DFT results

Crystal; Symmetry; Functional; Remark; Mixing enthalpy with respect to I4mm Cs2SnClI5 and I4mm Rb2SnClI5 [meV per atom]
CsRbSnClI5; Imm2; AM05; doubtful: the cell and its end members may not have kept one structure; 0.462